DFT-r2SCAN predicts that La3IrAg2 (Cmmm) has a mean atoms-in-molecules (AIM) basin volume for La of 23.0 Å³, a mean atoms-in-molecules (AIM) basin volume for Ir of 29.6 Å³ and a mean atoms-in-molecules (AIM) basin volume for Ag of 28.5 Å³.

r2SCAN+rVV10 gives Bi2Sn3Te6 (R-3m) a mean atoms-in-molecules (AIM) basin volume for Bi of 27.7 Å³, a mean atoms-in-molecules (AIM) basin volume for Sn of 25.6 Å³ and a mean atoms-in-molecules (AIM) basin volume for Te of 38.8 Å³.

r2SCAN+rVV10 gives Cs3H2I (P-3m1) a mean atoms-in-molecules (AIM) basin volume for Cs of 42.5 Å³, a mean atoms-in-molecules (AIM) basin volume for H of 22.1 Å³ and a mean atoms-in-molecules (AIM) basin volume for I of 58.6 Å³.

r2SCAN+rVV10 gives HgSn4Se8 (R-3m) a mean atoms-in-molecules (AIM) basin volume for Hg of 22.2 Å³, a mean atoms-in-molecules (AIM) basin volume for Sn of 17.8 Å³ and a mean atoms-in-molecules (AIM) basin volume for Se of 31.7 Å³.

r2SCAN+rVV10 gives BaZnAs2 (Cmcm) a mean atoms-in-molecules (AIM) basin volume for Ba of 26.2 Å³, a mean atoms-in-molecules (AIM) basin volume for Zn of 15.0 Å³ and a mean atoms-in-molecules (AIM) basin volume for As of 27.6 Å³.

r2SCAN+rVV10 gives ScI2 (P63mc) a mean atoms-in-molecules (AIM) basin volume for Sc of 12.7 Å³ and a mean atoms-in-molecules (AIM) basin volume for I of 43.2 Å³.

DFT-r2SCAN predicts that Ca2CeTaN4 (P2/m) has a mean atoms-in-molecules (AIM) basin volume for Ca of 12.0 Å³, a mean atoms-in-molecules (AIM) basin volume for Ce of 16.3 Å³, a mean atoms-in-molecules (AIM) basin volume for Ta of 11.1 Å³ and a mean atoms-in-molecules (AIM) basin volume for N of 14.7 Å³.

DFT-r2SCAN predicts that Sc3Zn2Al (Cmmm) has a mean atoms-in-molecules (AIM) basin volume for Sc of 12.4 Å³, a mean atoms-in-molecules (AIM) basin volume for Zn of 24.4 Å³ and a mean atoms-in-molecules (AIM) basin volume for Al of 26.3 Å³.

DFT-r2SCAN predicts that Y5RhPt2 (Pbam) has a mean atoms-in-molecules (AIM) basin volume for Y of 17.2 Å³, a mean atoms-in-molecules (AIM) basin volume for Rh of 36.3 Å³ and a mean atoms-in-molecules (AIM) basin volume for Pt of 37.1 Å³.

DFT-r2SCAN predicts that Y2AuGa7 (P4mm) has a mean atoms-in-molecules (AIM) basin volume for Y of 17.2 Å³, a mean atoms-in-molecules (AIM) basin volume for Au of 26.4 Å³ and a mean atoms-in-molecules (AIM) basin volume for Ga of 18.7 Å³.

r2SCAN+rVV10 gives SbH4PO4F6 (C2/c) a mean atoms-in-molecules (AIM) basin volume for Sb of 8.1 Å³, a mean atoms-in-molecules (AIM) basin volume for H of 1.5 Å³, a mean atoms-in-molecules (AIM) basin volume for P of 2.8 Å³, a mean atoms-in-molecules (AIM) basin volume for O of 17.0 Å³ and a mean atoms-in-molecules (AIM) basin volume for F of 15.3 Å³.

DFT-r2SCAN gives YSc5Ir6 (Cmmm) a mean atoms-in-molecules (AIM) basin volume for Y of 12.7 Å³, a mean atoms-in-molecules (AIM) basin volume for Sc of 9.6 Å³ and a mean atoms-in-molecules (AIM) basin volume for Ir of 24.2 Å³.